We ran DD-RSH-CAM with spin-orbit coupling on Ra2BaI6 (I4/mmm, No. 139) and found that its calculated E_gap is 5.7 eV.
When Pt3As2P4 (Pbca) is calculated with HSE06, the calculated E_gap is 1.2 eV.
We ran HSE06 on cubic CsGeCl3 (Pm-3m) and found that its calculated E_gap is 1.3 eV.
We ran an optimally tuned hybrid with spin-orbit coupling on Rb3CuO2 (P4_2/mnm, No. 136) and found that its calculated E_gap is 4.0 eV.
When Fe6ZnGa (P-6m2, No. 187) is calculated with r2SCAN, the calculated E_gap is 0.0 eV.
When PdUO4 (P-1, No. 2) (without spin polarization) is calculated with r2SCAN, the calculated E_gap is 0.9 eV.
We ran PBE on LaIr2BeSi (P4/nmm, No. 129) and found that its calculated E_gap is 0.0 eV.
When MnPtF6 (R-3, No. 148) is calculated with r2SCAN, the calculated E_gap is 1.5 eV.
We ran HSE06 on LuCuSbF (P4/nmm, No. 129) and found that its calculated E_gap is 0.3 eV.
We ran HSE06 on La2SnS4 (I-42d, No. 122) and found that its calculated E_gap is 2.2 eV.
When CeFe2P2 (I4/mmm, No. 139) is calculated with PBE, the calculated E_gap is 0.0 eV.
We ran DD-r2SCANH with spin-orbit coupling on beta-zinc metaphosphate and found that its calculated E_gap is 9.6 eV.
When WBO4 (I4_1/amd, No. 141) is calculated with r2SCAN, the calculated E_gap is 0.7 eV.
We ran r2SCAN on RbCa2Ta3O10 (rubidium calcium tantalate) (Amm2, No. 38) and found that its calculated E_gap is 3.0 eV.
We ran r2SCAN on Ag2PdF6 (P-31m, No. 162) and found that its calculated E_gap is 1.2 eV.
When CrOsF8 (C2/m, No. 12) is calculated with r2SCAN+U, the calculated E_gap is 0.5 eV.